Simulation summary

Q: What does PBE0 give for In-site Pb (Pb(In)) (site 4 of 4) in In4Se3S (space group #12) (6.25% Pb-doped) (remark: doubtful)?
A: The net spin moment of the cell is 0.489 μB and the largest spin moment on one atom is 0.047 μB.

Task: estimate the PBEsol+D3 result for a neutral Na vacancy (next to 4 Br and 2 Cl) in Na3Cl2Br (space group I4/mmm) (30-atom cell).
Answer: net spin moment of the cell 1 μB and largest spin moment on one atom 0.194 μB

Task: estimate the vdW-DF2 result for O-site N (N(O)) (site 1 of 2) in NbRb3O8 (space group #121) (1 out of 16).
Answer: net spin moment of the cell 1 μB and largest spin moment on one atom 0.693 μB

Q: What does PBEsol give for a neutral P vacancy (site 1 of 2) in CdP2 (space group Pna21) (24-atom cell) (remark: doubtful: the moment doesn't fit the electron count, so bands are partly filled on this k-mesh)?
A: The net spin moment of the cell is 0.637 μB and the largest spin moment on one atom is 0.088 μB.

Q: What does HSE06 give for B substituting for C (site 3 of 4) in 8H-SiC (space group P63mc) (12.5% B) (remark: doubtful)?
A: The net spin moment of the cell is 0.222 μB and the largest spin moment on one atom is 0.091 μB.

Task: estimate the PBE result for MnLi2Na4Cl8 (space group #139).
Answer: net spin moment of the cell 10 μB and largest spin moment on one atom 4.374 μB

Q: What does PBE give for a neutral Al vacancy (V(Al)) in AlScMgO4 (space group #160) (calculated in a cell of 28 atoms)?
A: The net spin moment of the cell is 3 μB and the largest spin moment on one atom is 0.428 μB.

Q: What does mBJ give for Al-site Si (Si(Al)) (site 2 of 2) in Al2GaN3 (space group #156) (1 out of 8) (remark: doubtful)?
A: The net spin moment of the cell is 0.000 μB and the largest spin moment on one atom is 0.000 μB.

Q: What does WC give for the neutral H interstitial (H(i)) in Rh2O3 (space group #167) (calculated in a cell of 40 atoms) (remark: doubtful: the moment doesn't fit the electron count, so bands are partly filled on this k-mesh)?
A: The net spin moment of the cell is 0.662 μB and the largest spin moment on one atom is 0.325 μB.

Q: What does BLYP+D3(BJ) give for a neutral Ge vacancy (V(Ge)) in stannite-type ZnCu2GeS4 (calculated in a cell of 32 atoms)?
A: The net spin moment of the cell is 0.046 μB and the largest spin moment on one atom is 0.003 μB.

Task: estimate the r2SCAN result for Hf-site In (In(Hf)) in TiHf2S6 (space group #164) (25% In-doped) (remark: doubtful).
Answer: net spin moment of the cell 0.010 μB and largest spin moment on one atom 0.003 μB

Task: estimate the r2SCAN result for Si-site In (In(Si)) (site 2 of 2) in Ge3Si3N8 (space group #5) (1 out of 6).
Answer: net spin moment of the cell 1 μB and largest spin moment on one atom 0.458 μB

Q: What does PBE give for a neutral Si vacancy (V(Si)) (6-fold site) in GeSi5N8 (space group #166) (calculated in a cell of 28 atoms) (remark: doubtful: the moment doesn't fit the electron count, so bands are partly filled on this k-mesh)?
A: The net spin moment of the cell is 0.707 μB and the largest spin moment on one atom is 0.128 μB.

Q: What does PBE+D3(BJ) give for N-site C (C(N)) (site 5 of 8) in GeSi2N4 (space group #6) (1 out of 16)?
A: The net spin moment of the cell is 1 μB and the largest spin moment on one atom is 0.233 μB.

Task: estimate the PBE result for a neutral N vacancy (site 3 of 4) in SiGe2N4 (space group P21/m) (28-atom cell) (remark: doubtful).
Answer: net spin moment of the cell 0.331 μB and largest spin moment on one atom 0.049 μB

Task: estimate the PBEsol result for a neutral N vacancy (V(N)) (next to 1 Si) in Sn3Si3N8 (space group #174) (calculated in a cell of 28 atoms) (remark: doubtful).
Answer: net spin moment of the cell 0.323 μB and largest spin moment on one atom 0.020 μB

Task: estimate the PBE+D3(BJ) result for a neutral I-on-Hg antisite in MgHgI4 (space group P21/m) (24-atom cell) (remark: doubtful).
Answer: net spin moment of the cell 1 μB

Q: What does r²SCAN+rVV10 give for Sr-site Ca (Ca(Sr)) in NiSr2TeO6 (space group #87) (1 out of 10) (remark: not the ground state)?
A: The net spin moment of the cell is 10 μB and the largest spin moment on one atom is 1.668 μB.

Q: What does PBEsol give for a neutral S vacancy (V(S)) in MnS (space group #166) (calculated in a cell of 28 atoms)?
A: The net spin moment of the cell is 0.001 μB and the largest spin moment on one atom is 4.052 μB.

Q: What does revPBE give for the neutral H interstitial (H(i)) in V3Ga3N8 (space group #6) (calculated in a cell of 28 atoms)?
A: The net spin moment of the cell is 1 μB and the largest spin moment on one atom is 0.497 μB.

Q: What does PBEsol give for Sb substituting for Pb in tetragonal PbTiO3 (space group P4mm) (25% Sb) (remark: doubtful)?
A: The net spin moment of the cell is 0.001 μB and the largest spin moment on one atom is 0.000 μB.

Q: What does PBEsol give for In-site Hg (Hg(In)) (next to 3 As and 1 P) in Ga2In2PAs3 (space group #160) (1 out of 8) (remark: doubtful: the moment doesn't fit the electron count, so bands are partly filled on this k-mesh)?
A: The net spin moment of the cell is 0.569 μB and the largest spin moment on one atom is 0.055 μB.

Task: estimate the r²SCAN+rVV10 result for Se-site P (P(Se)) in MoSSe (space group #187) (1 out of 8) (remark: doubtful).
Answer: net spin moment of the cell 0.124 μB and largest spin moment on one atom 0.020 μB

Task: estimate the r²SCANh result for the neutral Cu interstitial (Cu(i)) in SnPb2I6 (space group #164) (calculated in a cell of 36 atoms) (remark: doubtful).
Answer: net spin moment of the cell 0.499 μB and largest spin moment on one atom 0.063 μB

Task: estimate the PBE result for Si-site Sb (Sb(Si)) (site 1 of 2) in GeSi3O8 (space group #65) (1 out of 6) (remark: doubtful).
Answer: net spin moment of the cell 0.249 μB and largest spin moment on one atom 0.080 μB

Q: What does PBE give for Cu substituting for Mg in Mg2SiO4 (space group Fd-3m) (1 in 16)?
A: The net spin moment of the cell is 1 μB and the largest spin moment on one atom is 0.604 μB.

Q: What does PBE+D3(BJ) give for a neutral C vacancy (V(C)) (site 2 of 4) in SnSi3C4 (space group #156) (calculated in a cell of 32 atoms) (remark: doubtful: the moment doesn't fit the electron count, so bands are partly filled on this k-mesh)?
A: The net spin moment of the cell is 0.920 μB and the largest spin moment on one atom is 0.578 μB.

Task: estimate the PBE result for S-site As (As(S)) (site 2 of 3) in wurtz-stannite SnCdLi2S4 (1 out of 16).
Answer: net spin moment of the cell 1 μB and largest spin moment on one atom 0.290 μB

Task: estimate the PBEsol result for Pd-site Ir (Ir(Pd)) in Pd3Mg2O8 (space group #186) (1 out of 6) (remark: doubtful).
Answer: net spin moment of the cell 1 μB and largest spin moment on one atom 0.375 μB

Task: estimate the PBEsol result for Ga substituting for Si in Ni2SiO4 (space group Fd-3m) (25% Ga).
Answer: net spin moment of the cell 15 μB and largest spin moment on one atom 1.514 μB

Q: What does HSE06 give for Al-site Ge (Ge(Al)) in AlInP2 (space group #115) (1 out of 8) (remark: doubtful)?
A: The net spin moment of the cell is 0.000 μB and the largest spin moment on one atom is 0.000 μB.

Q: What does r2SCAN give for Nb substituting for Ru in ZrRuO4 (space group Cmmm) (1 in 4)?
A: The net spin moment of the cell is 1 μB and the largest spin moment on one atom is 1.160 μB.